{"compound": "CaAl₂", "space_group": "Fd-3m", "system": "Caᵢ defect, in an open site, not as a dumbbell, lowest such form found", "method": "PBEsol + dilute-defect thermodynamics", "remark": "not checked against measurements", "apparent activation energy of defect formation at 300 °C in the perfectly stoichiometric compound [eV]": 4.66, "effective formation energy at 300 °C with 0.2 at.% excess Al [eV]": 5.55, "effective formation energy at 300 °C with 0.2 at.% excess Ca [eV]": 3.57}
{"compound": "GaN", "space_group": "P6₃mc", "system": "S_N at the (0001) extrinsic stacking fault, charge +1", "method": "DFT (r2SCAN)", "remark": "not checked against measurements", "dopant segregation energy at the site closest to the fault plane, taken from the side of the polar fault with the lower dopant energy, negative values meaning segregation is favored [eV]": 0.134, "dopant segregation energy at the most favorable site near the fault, taken from the side of the polar fault with the lower dopant energy, negative values meaning segregation is favored [eV]": -0.016}
{"compound": "a-SiO₂", "system": "reaction Si-O + H2 → Si-H + H-O of one molecule with one Si-O bond, at one 1.64 Å bond picked for a low product, with the attacked Si bonded to 4 O, and the leaving O to 2 Si at an angle of 157° to the bond", "method": "r²SCAN+rVV10", "remark": "this method missed its lab check on reaction energies; a learned potential made the glass", "E(product) − E(empty glass) − E(free molecule) [eV]": 0.27}
{"compound": "monoclinic HfO₂", "system": "H_{O} defect, threefold O site, charge +1, no free-carrier scattering, averaged over directions", "method": "r²SCAN + T-matrix and Boltzmann transport", "remark": "this method missed its lab check on dopants that give free carriers; the defect's scattering is probably a little low; the host's anharmonic force constants fit less well than usual", "number density of defects degrading the 300 K lattice thermal conductivity by 10% [cm^-3]": 1.4e+20}
{"compound": "Rh₃W", "space_group": "P6₃/mmc", "method": "r²SCAN + SOC + Boltzmann transport", "remark": "the same calculation in r2SCAN missed its lab check", "electrical resistivity due to phonon scattering at 295 K, current along a [micro-ohm cm]": 24.0, "phonon-limited electrical resistivity along c at 295 K [micro-ohm cm]": 20.3, "ρph,avg at 295 K (average over directions) [micro-ohm cm]": 22.6}
{"compound": "amorphous mixed oxide of indium, gallium and zinc in the atomic proportions 4:1:1", "system": "O atom (neighbours Zn at 1.97 Å (which has 4 O), Zn at 2.08 Å (5 O), In at 2.12 Å (5 O), In at 2.21 Å (6 O)), defect-free, quenched sample 4, 1 eV broadening, energy scale calibrated to ZnO's measured peak", "method": "LAK with a full core hole on r²SCAN geometries", "remark": "such values missed their lab check; a learned potential made the glass", "O K-edge absorption threshold (taken at a cross-section of 0.25 Mb) [eV]": 531.91, "center of gravity of the O K-edge absorption from 528 to 548 eV [eV]": 538.13, "oxygen K-edge absorption peak energy (1st of 2 peaks) [eV]": 533.8, "position of the 2nd of 2 oxygen K-edge absorption peaks [eV]": 538.1}
{"compound": "amorphous RuO₂ film on Ru(0001) bearing 3.8 OH/nm² (model of the native oxide on Ru)", "system": "reaction SiMe2(NMe2)2 → SiMe2(NMe2)* + NMe2* (SiMe2(NMe2)2 = bis(dimethylamino)dimethylsilane), 1.57 nm² cell, gas at 10 Pa", "method": "transition-state theory on optB88-vdW//r²SCAN+rVV10", "remark": "r2SCAN+rVV10 missed its lab check on sticking probabilities; includes a change of the surface's moments; includes a rearrangement of the surface; its electronic state is in doubt; one patch of a glass that a learned potential made; with estimated vibrations", "log10 of the rate constant from the adsorbed state in s⁻¹ at 250 °C": 2.4}
{"compound": "calcium- and titanium-codoped wurtzite Al₀.₇₅Sc₀.₂₅N, with 8.33% and 8.33% of cation sites occupied, respectively", "system": "stress-free, one quasi-random Al28Sc12Ti4Ca4N48 cell", "method": "DFT-LDA", "remark": "the same calculation in r2SCAN+rVV10 missed its lab check", "piezoelectric coupling coefficient kt^2 [%]": 23.4}